DFT results

methylated amorphous SiO2 (a model of SiOCH), with 2.8 Si-CH3 and 1.4 OH per nm², reaction O-H* + Hf(NMe2)4 → O-Hf(NMe2)3* + HNMe2 (Hf(NMe2)4 = tetrakis(dimethylamido)hafnium) at a full inhibitor layer of acetic acid (bound by AcOH + OH* → C2H3O2* + H2O; 0.7 per nm²), 1.45 nm² cell, gas at 10 Pa | transition-state theory on r2SCAN+rVV10 (remark: not checked against measurements; one patch of a glass that a learned potential made; the slab may have a lower form; with estimated vibrations) | Arrhenius activation energy of desorption of the gaseous product (250 °C): 0.63 eV | log10 of the prefactor of desorption of the gaseous product in s⁻¹ (250 °C): 17.7 | log10 of the rate constant of desorption of the gaseous product in s⁻¹ (250 °C): 11.6
NH2/NH-terminated amorphous Si3N4 (4.3 NH2/nm², 4.3 NH/nm²), reaction Mo(cht)(CO)3 → Mo(cht)(CO)2* + CO (Mo(cht)(CO)3 = tricarbonyl(cycloheptatriene)molybdenum), surface cell area 1.16 nm², p = 10 Pa | transition-state theory on HSE06-D3(BJ)//r2SCAN+rVV10 (remark: not checked against measurements; its edge-sharing tetrahedra may be unusually reactive; one patch of a glass that a learned potential made; the slab has a lower form) | Arrhenius activation energy of desorption of the gaseous product (250 °C): 0.10 eV | log10 of the rate constant of desorption of the gaseous product in s⁻¹ (250 °C): 12.7
a-HfO2 (6.7 OH/nm²), reaction [C2H5S]* + HfCl4 → Cl* + [C2H5S]HfCl3 at a full inhibitor layer of ethanethiol (bound by EtSH + OH* → C2H5S* + H2O; 3.3 per nm²), less one molecule per cell,, surface cell area 1.19 nm², p = 10 Pa | transition-state theory on rev-vdW-DF2//r2SCAN+rVV10 (remark: not checked against measurements; in the adsorbed product the ligand only bridges to the surface; one patch of a glass that a learned potential made; with estimated vibrations) | Arrhenius activation energy of desorption of the gaseous product (250 °C): 1.38 eV | log10 of the rate constant of desorption of the gaseous product in s⁻¹ (250 °C): 6.7
a-Al2O3 (7.2 OH/nm²), reaction OH* + PhPO3H2 → C6H6O3P* + H2O (PhPO3H2 = phenylphosphonic acid), surface cell area 1.11 nm², p = 10 Pa | transition-state theory on r2SCAN+rVV10 (remark: not checked against measurements; one patch of a glass that a learned potential made; the slab has a lower form; with estimated vibrations) | Arrhenius activation energy of desorption of the gaseous product (250 °C): 1.02 eV | log10 of the prefactor of desorption of the gaseous product in s⁻¹ (250 °C): 16.4 | log10 of the rate constant of desorption of the gaseous product in s⁻¹ (250 °C): 6.6